Task: estimate the PBEsol result for AgLa2Tb (No. 139).
Answer: magnetic moment 1.5 μ_B/atom

Q: What does PBEsol give for Ba2CoO6Os (No. 139) (remark: not the ground state)?
A: The a is 5.637 Å, the lattice parameter c is 7.947 Å, the ρ is 8.152 g/cm^3 and the avg. NN distance r_NN is 2.119 Å.